Simulation summary

* trigonal CsK<sub>5</sub>Sb<sub>2</sub> in No. 156: PBEsol volume per atom 44 Å³ per atom
* trigonal HgMnSeTe in No. 156: LDA magnetization M 1.2 μB per atom
* Li2ZnGeS4 in C2: BEEF-vdW theoretical VBM–CBM gap 2.8 eV [observed: Li2ZnGeS4 (α, orthorhombic): band gap 4.07 eV]
* triclinic C<sub>14</sub>H<sub>12</sub>CoN<sub>2</sub>O<sub>10</sub> in No. 2, at 4 GPa: rVV10 (remark: doubtful: it relaxed to a cell whose proportions differ from the given one's by over 8%) maximum spin magnetic moment on a single atom 0.496 Bohr magnetons
* triclinic Sr<sub>4</sub>Ru<sub>2</sub>CoNiSi<sub>4</sub> in No. 1: SG4 DOS near E<sub>F</sub> (about ±0.4 eV) 0.622 states/eV per atom
* trigonal CuPdAu<sub>2</sub>In in No. 156: PET-OMat-S (machine-learned potential) B<sub>0</sub> 108 GPa
* SiBi4Te7 in P-3m1, at 8 GPa: HSE06 theoretical VBM–CBM gap 0.3 eV
* monoclinic Al<sub>6</sub>AsP<sub>5</sub> in No. 8, uniaxial [001] strain of -1%: PBEsol hole eff. mass (directional harmonic avg.) 0.367 m_0, E(ε) − E(0) 0.801 meV/atom, longitudinal stress in uniaxial tension (+) or compression (−) -1.189 GPa
* orthorhombic Pb<sub>2</sub>SnTi<sub>3</sub>O<sub>9</sub> in No. 65: GW (G0W0@r2SCAN) theoretical VBM–CBM gap 2.7 eV
* orthorhombic V<sub>5</sub>Rh<sub>6</sub>Ni in No. 71, [100] axis strained by -3%, remaining dimensions unchanged: r2SCAN DOS near E<sub>F</sub> (about ±0.4 eV) 0.902 states/eV per atom, E(ε) − E(0) 12.95 meV/atom, longitudinal stress in uniaxial tension (+) or compression (−) -10.77 GPa
* trigonal Co<sub>2</sub>PtCu<sub>4</sub>Al<sub>3</sub> in No. 156: BEEF-vdW DOS near E<sub>F</sub> (about ±0.2 eV) 0.783 states/eV per atom, spin polarisation in the vicinity of the Fermi level -47.11 %, maximum spin magnetic moment on a single atom 1.284 Bohr magnetons
* orthorhombic PbMgSn<sub>3</sub>Se<sub>2</sub>Te<sub>3</sub> in No. 38, +0.5% (001) biaxial strain: r2SCAN average in-plane normal stress (+ tensile, − compressive) 0.586 GPa
* hexagonal MnTe<sub>2</sub> in No. 186: rev-vdW-DF2 magnetization M 0.9 μB per atom
* tetragonal MnNi<sub>4</sub> in No. 87: MEAM (force field) (remark: without LO-TO splitting) maximum zone-center phonon frequency (no LO-TO splitting) 276 cm^-1
* triclinic C<sub>6</sub>H<sub>12</sub>Se<sub>2</sub> in No. 2: GW (G0W0@r2SCAN) theoretical minimum direct energy gap 4.263 eV
* CoAg7 in Fm-3m: PBEsol (remark: not the ground state) C<sub>44</sub> 58.84 GPa, maximum spin magnetic moment on a single atom 1.708 Bohr magnetons, VRH Poisson's ratio 0.354, speed of sound (longitudinal, polycrystalline) 4.071 km s⁻¹, isotropic aggregate V<sub>S</sub> 1.936 km s⁻¹, elastic Debye temperature θ<sub>D</sub> 257.2 K